Calculated properties

At the the RPA on a reaction (on r2SCAN's orbitals, with some energies from r2SCAN+rVV10) level, the Sr-Rh-Ga compound Sr₂RhGa [#160] (remark: from its rivals) shows an exothermicity of N₂ uptake (RPA) of 3.90 eV per molecule.
At the HSE level, MgNiBO₄ [#62] shows a calculated band gap of 2.3 eV.
According to HSE, TiW₆O₂N₁₀ [#12] has a total magnetic moment per atom of 0.0 μB per atom.
At the r²SCAN level, yttrium boride (Y₄B) [#65] shows a calculated band gap of 0.0 eV.
At the r²SCAN level, nickel titanium nitride (NiTi₂N₃) [#12] shows an E_form of -1.2 eV atom⁻¹.
At the r²SCAN level, erbium ruthenium oxide (ErRuO₄) [#2] shows a bulk modulus K of 177 GPa.
According to r²SCAN, zinc platinum sulfide (ZnPtS₂) [#131] has a ρ_calc of 7.03 g/cm3, a formation energy ΔEcp relative to the most competing phases of 97 meV atom⁻¹ and an atomization energy per atom of 3.93 eV atom⁻¹.
According to r²SCAN, Zr₉B₁₀N₄ [#187] has a modulus of elasticity in shear of 206.9 GPa and a Young's modulus of elasticity of 486 GPa.
At the r2SCAN+rVV10 level, the Y-Pt-Au-Cd compound YPtAuCd [#216] shows a modulus of elasticity in shear of 25.6 GPa and a Young's modulus of elasticity of 71.6 GPa.
At the GGA-PBEsol level, the Li-Fe-Pd-Al compound LiFe₃PdAl₅ [#160] (remark: the magnetic order is undecided) shows a total magnetic moment per atom of 0.2 μB per atom.
At the r2SCAN+rVV10 level, the (001) surface of Nb2VTe4 [P21/m] shows an E_surf of 0.6 J/m².
According to r²SCAN, Li₄CaSeI₄ [#156] has an atomic volume of 31 A^3/atom.
According to r²SCAN, In₂Ge₃N₄ [#166] has a ρ_calc of 6.32 g/cm3, a formation energy ΔEcp relative to the most competing phases of 251 meV atom⁻¹, an atomization energy per atom of 3.83 eV atom⁻¹ and an electronic density of states at the Fermi level N(EF) of 0.13 per eV per atom.
According to r2SCAN+U, gadolinium chromium titanium oxide (Gd₂CrTiO₆) [#14] has an E_form of -3.4 eV atom⁻¹.
At the a photovoltaic cell's simulation (drift-diffusion, with G0W0's gap and AMSET on r2SCAN's bands) level, cesium lead zinc oxide (Cs₈Pb₇ZnO₁₂) [#146] (light: 450, lifetime: 1, gap: G0W0, bands: semilocal) shows a ηPV (450 nm laser illumination) of 0.00 %.
At the HSEsol level, sodium magnesium antimonide (NaMgSb) [#129] shows a calculated band gap of 1.6 eV.
At the HSE level, gallium aluminum arsenide (Ga₂AlAs₃) [#44] shows a calculated band gap of 1.8 eV.
According to r2SCAN+rVV10, CuZrSbO₅ [#36] has an E_form of -2.0 eV atom⁻¹.
According to r2SCAN+U, TiGe₂O₆ [#136] has a bulk modulus K of 245 GPa.
According to r2SCAN+rVV10, GeV₂S₇ [#164] has a highest magnetic moment on any atom of 0.99 μB, a saturation magnetisation μ_0M_s of 0.00 T, a modulus of the electron spin polarization P(EF) of 0.00 % and a min(E_non-FM) − EFM of -51 meV per magnetic atom.
At the Slack's formula on r2SCAN+rVV10's elastic constants level, chalcopyrite zinc tin nitride shows a κL (Slack, 300 K) of 8.6 W/(m K).
At the r²SCAN level, barium copper niobium oxide (BaCu₃NbO₅) [#1] shows an atomic volume of 14 A^3/atom.
At the r²SCAN level, NdVAsO [#129] shows an E_form of -2.1 eV atom⁻¹.
At the r²SCAN level, zinc platinum oxide (Zn₃PtO₅) [#31] shows a total magnetic moment per atom of 0.0 μB per atom.
According to GGA-PBEsol, the (10-12) surface of TiMnRu2Si2 [P-3m1] (no spin) has a work function of 4.2 eV.
At the r2SCAN+rVV10 level, bismuth platinum aluminum selenide (BiPtAlSe₄) [#36] shows an atomic volume of 25 A^3/atom.
At the r2SCAN+U level, sodium gallium chromium oxide (NaGaCr₂O₄) [#160] (remark: the magnetic order is undecided) shows a total magnetic moment per atom of 0.0 μB per atom.
According to a learned potential, on a structure that the potential relaxed and DFT didn't, SrCd₂Te₂O₇ [#1] has an equilibrium volume V0 from ML force field relaxation only (no DFT relaxation) of 14.91 A^3/atom, a MLIP formation energy (MLIP-relaxed structure, no DFT relaxation) of -1.598 eV atom⁻¹ and a machine-learned force field energy above the hull of competing phases (MLFF-optimised geometry, not optimised by DFT) of 90 meV atom⁻¹.
At the r²SCAN level, tantalum copper boride (Ta₂CuB₂) [#71] shows a calculated band gap of 0.0 eV.
At the r²SCAN level, the Nb-Fe-Rh compound NbFe₂Rh₃ [#123] (remark: the magnetic order is undecided) shows a highest magnetic moment on any atom of 3.11 μB, a saturation magnetisation μ_0M_s of 0.00 T, a modulus of the electron spin polarization P(EF) of 0.00 % and a min(E_non-FM) − EFM of -1 meV per magnetic atom.
In the lab, Fe2O3(H2O) (phase not stated) shows a formation enthalpy of -267.2 kcal/mol (298 K). At the r2SCAN+U+rVV10 level, iron oxyhydroxide [#8] shows an E_form of -1.4 eV atom⁻¹.
At the r²SCAN level, indium monoxide [#194] (treated as non-magnetic) shows an atomic volume of 16 A^3/atom.